Calculated properties

Within hybrid DFT (HSE06), Hf<sub>2</sub>NaN<sub>3</sub> (space group Cmcm) is found to have a theoretical band gap of 1.62 eV.
Within the study of adsorption in HSE06+D4 (starting from r2SCAN's structures), CaBe2Ge2-type NdIr2Si2(001) surface is found to have an adsorption energy of H by HSE06+D4 of -0.94 eV, an adsorption energy of CO by HSE06+D4 of -2.63 eV and an adsorption energy of H less that of CO by HSE06+D4 of 1.69 eV.
Within r2SCAN+rVV10, RbNd2AgS4 (space group Cmcm) is found to have a formation energy of -1.85 eV/atom.
rubidium diselenite (space group P1) was studied in r2SCAN+rVV10, where its formation energy equals -1.38 eV/atom.
Sn<sub>2</sub>Na<sub>2</sub>Se<sub>3</sub> (space group I2<sub>1</sub>3) was studied in r2SCAN+rVV10, where its magnetic moment equals 0.00 μB/atom.
Within DFT (r2SCAN), Sn<sub>4</sub>Ni<sub>15</sub>V (space group P4/mmm) is found to have a volume of 12.2 Å³/atom.
beta-MnO2 (space group P42/mnm) was studied in r2SCAN+U, where its density equals 5.21 g/cm³ and its energy above competing phases equals -71 meV/atom. Experimentally, it has a density of 5.203 g/cm³ (pyrolusite, from unit cell).
Within DFT (r2SCAN), the (20-1) surface plane of PdLa<sub>2</sub>Ge (space group P2<sub>1</sub>/m) is found to have a surface energy of 0.88 J/m2.